Simulation summary

[PBEsol] Ti2VNi in P4/mmm: volume = 14 Å³ per atom
[PET-OMat-S (machine-learned potential)] Co4GaAl2Sn in Pmmm: volume = 13 Å³ per atom